Formula, System, Functional, La displacement from the ideal lattice site [Å]
indium arsenide (InAs), "La-on-In substitution, neutral charge state", r2SCAN, 0.00